PET-OMat-S (machine-learned potential) run on ordered Si0.5Ge0.5 (space group I2_12_12_1, no. 24) finished: K_0 = 72 GPa
GGA-PBEsol run on BaPbSn2O6 (space group P4/mmm), at 5 GPa finished: conduction-band effective mass = 0.24 m₀
r²SCAN run on WRb2Br6 (space group Fm-3m, no. 225) finished: calculated band-gap energy = 0.00 eV
LDA run on TlCoMnNb (space group F-43m, no. 216) (remark: not the ground state; doubtful: it includes the strain energy of another functional's geometry) finished: E_form = 0.24 eV atom⁻¹
GW (G0W0 from PBE) run on ordered K0.5Na0.5LiSe (space group P4mm, no. 99), biaxially strained by +2% in the (001) plane finished: calculated lowest direct band-gap energy E_dir = 3.630 eV
GGA-PBEsol run on IrLaSi3 (space group I4mm, no. 107) (remark: doubtful: it includes the strain energy of another functional's geometry) finished: E_form = -0.91 eV atom⁻¹
GGA-PBE run on Al2PtRh (space group P4/mmm, no. 123) finished: theoretical density = 10.33 g/cm^3, ⟨d_NN⟩ = 2.632 Å, lattice parameter a = 3.122 Å, unit-cell edge length c = 5.803 Å, average of the 8 shortest interatomic distances from the Pt site = 2.662 Å
r²SCAN run on Ta3C2 (space group P6_3/mmc, no. 194) finished: calculated band-gap energy = 0.00 eV
GGA-PBEsol run on Al2Nb3ZrC2 (space group P3m1, no. 156) finished: calculated band-gap energy = 0.00 eV
AM05 run on PdPtSe2S2, atomically thin sheet, biaxial in-plane strain ε = +0.8% finished: conduction-band effective mass = 0.61 m₀
revTPSS run on ordered Ta0.5Nb0.5As0.5P0.5 (space group Pmm2, no. 25), biaxially strained by +0.75% in the (001) plane (remark: doubtful) finished: density of states within about 0.2 eV of the Fermi energy = 0.098 states/eV per atom
GGA-PBE run on VWS2Se2, sheet, +4% uniaxial strain in its plane, at right angles to a shortest lattice vector (remark: doubtful) finished: vacuum work function = 5.74 eV
revTPSS run on ordered In0.5GaAl0.5O3 (space group R3, no. 146), biaxially strained by -1.2% in the (0001) plane (remark: doubtful) finished: hole effective mass (harmonic mean over directions) = 2.170 m₀
GGA-PBEsol run on Ni3TeO6 (space group R3, no. 146), biaxially strained by +1% in the (0001) plane (remark: doubtful: the gap is so narrow that the bands may be inverted) finished: conduction-band effective mass = 0.40 m₀
PBE+U run on Fe2CsF5 (space group C2/c, no. 15) finished: lattice parameter a = 9.430 Å, lattice parameter b = 10.91 Å, unit-cell edge length c = 6.940 Å, angle β between the conventional lattice vectors a and c = 128.2 °
r²SCAN run on MgNiN2Cl2 (space group Amm2, no. 38) finished: density of states within about 0.2 eV of the Fermi energy = 0.351 states/eV per atom